DFT results

amorphous In-Ga-O with In:Ga = 1:5, Ga atom (bonded to 4 O at 1.83 to 1.95 Å), defect-free quenched configuration #7
functional: DFT-r2SCAN
remark: such values missed their lab check; a learned potential made the glass
quadrupole coupling C_Q of ⁷¹Ga: 25.9 MHz
field-gradient asymmetry η: 0.38

Ga2O3 (amorphous), Ga atom (with a share of the trapped electrons; neighbours O at 1.89, 2.03, 2.04 and 2.10 Å; nearest metal Ga at 2.42 Å; 3.63 Å from the defect) at an O vacancy holding one H (charge -1; as H on metal; the missing O was bonded to 3 Ga; nearest metals Ga at 1.9 Å, Ga at 2.0 Å, Ga at 2.2 Å, Ga at 3.0 Å and Ga at 3.2 Å)
functional: DFT-r2SCAN
remark: such values missed their lab check; a learned potential made the glass; metals trap two of the electrons
quadrupole coupling C_Q of ⁷¹Ga: -35.4 MHz
field-gradient asymmetry η: 0.68

amorphous In-Ga-O with In:Ga = 1:2, Ga atom (bonded to 4 O; to 5 O without the defect; 2.11 Å from the defect) at an O vacancy (charge +2; the missing O was bonded to 3 Ga; nearest metals Ga at 1.8 Å, Ga at 2.1 Å, Ga at 2.8 Å, In at 3.1 Å and Ga at 3.5 Å)
functional: HSE06 on r2SCAN geometries
remark: such values missed their lab check; a learned potential made the glass
quadrupole coupling C_Q of ⁷¹Ga: -22.7 MHz

amorphous Ga-Zn oxide (Ga:Zn = 2:1), Ga atom (bonded to 4 O; 2.95 Å from the defect) at an O vacancy holding two H (charge +2; as one H on metal and a hydroxyl; the missing O was bonded to 2 Ga and 1 Zn; nearest metals Zn at 1.7 Å, Ga at 1.8 Å, Ga at 3.1 Å, Ga at 3.3 Å and Ga at 3.3 Å)
functional: DFT-r2SCAN
remark: such values missed their lab check; a learned potential made the glass; includes a lasting rearrangement of the glass
quadrupole coupling C_Q of ⁷¹Ga: -18.4 MHz
field-gradient asymmetry η: 0.14

amorphous Ga-Zn-O with Ga:Zn = 5:1, Ga atom (bonded to 4 O; 2.33 Å from the defect) at interstitial H (charge +1; as a hydroxyl; nearest metals Ga at 2.3 Å, Zn at 2.3 Å, Ga at 2.7 Å, Ga at 3.0 Å and Ga at 3.6 Å)
functional: HSE06 on r2SCAN geometries
remark: such values missed their lab check; a learned potential made the glass
quadrupole coupling C_Q of ⁷¹Ga: 12.2 MHz

amorphous In-Ga-Zn oxide (In:Ga:Zn = 1:4:1), Ga atom (bonded to 4 O; 3.91 Å from the defect) at an O vacancy (charge 0; the missing O was bonded to 1 In and 2 Ga; nearest metals In at 1.2 Å, Ga at 1.6 Å, Ga at 3.2 Å, Ga at 3.3 Å and Ga at 3.4 Å)
functional: LAK on r2SCAN geometries
remark: such values missed their lab check; a learned potential made the glass; includes a lasting rearrangement of the glass
quadrupole coupling C_Q of ⁷¹Ga: -18.5 MHz